Simulation summary

Calculations on SnPb [P4/mmm] with DFT-PBEsol yield a S-wave velocity of the polycrystalline material of 1.093 km/s and a Debye temperature from elastic constants of 120.8 K.